Calculations on hole carriers in Se (selenium) (C222$_{1}$, No. 20) with HSE06+SOC yield a maximum S²σ/τ at room temperature for abs(S) ≥ 100 μV/K of 22 ×10¹⁰ W/(m K² s).
Calculations on BiCu3S4 (I-42m) with r2SCAN yield a √⟨u²⟩ per Cartesian component for Bi at 298 K of 0.116 Å, a √⟨u²⟩ per Cartesian component for Cu at 298 K of 0.125 Å and a √⟨u²⟩ per Cartesian component for S at 298 K of 0.117 Å.
Calculations on Ti2P (P-62m) with r2SCAN yield a high-energy cut-off of the phonon spectrum of 64 meV.
With r2SCAN+SOC, we obtain for BaSr2As4 (Fdd2) (remark: The undoped crystal's own electrons and holes change the coefficient by 10 μV/K or more up to 10¹⁸ per cm³ at 600 K and up to 10¹⁹ at 900 K, and the second set's often at heavier doping and lower temperature too. Those values, of which some even have their sign reversed, hang on the gap, and on giving electrons and holes the same relaxation time. r2SCAN usually makes a gap too narrow. HSE06 gives these bands a gap of 1.11 eV) a Seebeck coefficient S (undoped, DOS scattering, 600 K) of -675 μV/K and a Seebeck coefficient S (undoped, DOS scattering, 900 K) of -453 μV/K.
With r2SCAN+rVV10, we obtain for ErSCl (Pmmn, No. 59) (at 300 K) an a-axis phonon thermal conductivity κ$_{ph}$ of 8.6 W m⁻¹ K⁻¹, a κ$_{L}$ along b of 7.2 W m⁻¹ K⁻¹ and a c-axis phonon thermal conductivity k$_{ph}$ of 0.91 W m⁻¹ K⁻¹.
With r2SCAN, we obtain for YNbRh$_{2}$Sb$_{2}$ (Pmn2$_{1}$, No. 31) (remark: signs depend on the cell's orientation) a piezoelectric matrix element e$_{15}$ (stress-charge form) of 0.23 C/m2, a piezoelectric matrix element e$_{24}$ (stress-charge form) of -0.02 C/m2, a piezoelectric matrix element e$_{31}$ (stress-charge form) of 0.35 C/m2, a piezoelectric matrix element e$_{32}$ (stress-charge form) of -0.04 C/m2 and a piezoelectric matrix element e$_{33}$ (stress-charge form) of 0.20 C/m2.
With r2SCAN+rVV10 and r2SCAN, we obtain for AgGaSnS$_{4}$ (I-4, No. 82) a largest thickness-shear coupling k² of 3.6 %, a maximum effective transverse piezoelectric coefficient e$_{31}$,f of 0.29 C/m2 and a maximum piezoelectric energy-harvesting figure of merit (FOM) of 1.1 GPa.
With r2SCAN+SOC, we obtain for electrons in SbB2O4F (P32) a maximum power factor per unit relaxation time (PF/τ) at room temperature of 8.7 ×10¹⁰ W/(m K² s), a maximum power factor per unit relaxation time (PF/τ) at 600 K of 11 ×10¹⁰ W/(m K² s) and a maximum power factor per unit relaxation time (PF/τ) at 900 K of 11 ×10¹⁰ W/(m K² s).
With r2SCAN+SOC, we obtain for n-type carriers in RaF$_{2}$ (radium fluoride) (Fm-3m, No. 225) a Seebeck coefficient (1e+18 cm⁻³ doping, 600 K) of -476 μV/K, a Seebeck coefficient (1e+19 cm⁻³ doping, 600 K) of -281 μV/K and a Seebeck coefficient (1e+20 cm⁻³ doping, 600 K) of -111 μV/K.
With r2SCAN, we obtain for Ca$_{4}$PtGa$_{3}$ (Pmm2, No. 25) a ħω_p,a of 4.6 eV, a ħω_p,b of 3.4 eV and a plasma frequency ω$_{p}$ along c of 1.8 eV.
Calculations on CdIn$_{4}$P$_{4}$S (R3m, No. 160) with r2SCAN and r2SCAN+rVV10 (remark: signs depend on the cell's orientation) yield a linear electrooptic coefficient r33 (electronic only) of -3.94 pm/V, a linear electrooptic coefficient r22 (electronic only) of 2.87 pm/V, a linear electrooptic coefficient r51 (electronic only) of 2.00 pm/V and a linear electrooptic coefficient r13 (electronic only) of 1.95 pm/V.
Calculations on Cu3MoO3F3 (R3) with r2SCAN yield an ordinary refractive index of 3.338 and a refractive index for polarisation parallel to the c-axis of 2.388.
With r2SCAN+SOC, we obtain for hole carriers in Na$_{2}$ZnGe$_{2}$S$_{6}$ (Cc, No. 9) a Seebeck coefficient (1e+18 cm⁻³ doping, 900 K) of 745 μV/K, a Seebeck coefficient (1e+19 cm⁻³ doping, 900 K) of 547 μV/K, a Seebeck coefficient (1e+20 cm⁻³ doping, 900 K) of 350 μV/K and a Seebeck coefficient (1e+21 cm⁻³ doping, 900 K) of 164 μV/K.
Calculations on BaRh(PO$_{4}$)$_{2}$ (C2/m, No. 12) (at 300 K) with r2SCAN yield a median heat-carrier speed in the most thermally conductive direction of 2.2 km s⁻¹ and a median relaxation time of heat-carrying phonons along the highest-κ direction of 1.3 ps.
With HSE06+SOC, we obtain for n-type carriers in Sr$_{2}$Bi (I4/mmm, No. 139) a Seebeck coefficient (1e+18 cm⁻³ doping, 900 K) of -26 μV/K, a Seebeck coefficient (1e+19 cm⁻³ doping, 900 K) of -28 μV/K, a Seebeck coefficient (1e+20 cm⁻³ doping, 900 K) of -39 μV/K and a Seebeck coefficient (1e+21 cm⁻³ doping, 900 K) of -72 μV/K.
With r2SCAN, we obtain for ScZrN$_{2}$ (R-3m, No. 166) a ħω_p,a of 6.7 eV and a plasma frequency ω$_{p}$ along c of 6.3 eV.